Simulation summary

1. (110) InP substrate covered with 3 atomic planes of MgS followed by Ti: LDA Schottky barrier height for electrons 0.637 eV, W_sep 1.41 J m⁻²
2. Hf3Si5-contacted silicon with 2/3 Ga occupancy of plane 2 at a doping level of 3×10²⁰/cm³: r2SCAN Schottky barrier height for electrons 0.497 eV, depth of the electron chemical potential in the slab's own bands 0.00 eV, log10 of ρc for the p-type contact -8.88 Ω cm²
3. Ag on 3-plane BeTe on GaP(110): r2SCAN Schottky barrier height for electrons 1.38 eV
4. Pt/ZnSe(3 ML)/Ge(110): LDA Schottky barrier height for electrons 0.773 eV, log₁₀ of the areal density of midgap states 13.40 per eV and cm², W_sep 1.13 J m⁻²
5. Pt/GaP(110) interface with an interlayer of 3 atomic layers of Si: PBE Schottky barrier height for electrons 1.52 eV, log₁₀ of the areal density of midgap states 13.61 per eV and cm², W_sep 2.12 J m⁻²
6. Ir on 1-plane BeTe on GaP(110): LDA Schottky barrier height for electrons 1.22 eV, W_sep 2.04 J m⁻², slope parameter S 0.29
7. Ir on BO2-terminated BaZrO3 under −1% strain with Ti in the oxide surface region: LDA Schottky barrier height for electrons 0.947 eV, W_sep 3.93 J m⁻²
8. Y3Si5-contacted silicon with 1/3 Sn occupancy of plane 1 at a doping level of 2.5×10²⁰/cm³: r2SCAN Schottky barrier height for electrons 0.0792 eV, depth of the electron chemical potential in the slab's own bands 0.00 eV, log10 of ρc for the p-type contact -8.03 Ω cm²
9. Ca/ZnSe(2 ML)/Si(110): LDA Schottky barrier height for electrons 0.799 eV, log₁₀ of the areal density of midgap states 13.54 per eV and cm², W_sep 1.05 J m⁻²
10. Sc3Si5 on Si, Ca first, 3/3 B in plane 2, doped to 3 × 10²⁰ cm⁻³: LDA Schottky barrier height for electrons 0.558 eV, W_sep 2.45 J m⁻², depth of the electron chemical potential in the slab's own bands 0.085 eV, log10 of ρc for the p-type contact -9.23 Ω cm²
11. type-B NiSi2 on silicon with platinum first at the interface and a substrate doping of 3 × 10²⁰ cm⁻³: PBEsol interface lineup with HSE06 bulk band edges including spin-orbit coupling Schottky barrier height for electrons 0.679 eV
12. Au on 3-plane ZnS on GaP(110): PBE Schottky barrier height for electrons 1.76 eV, W_sep 0.899 J m⁻², slope parameter S 0.20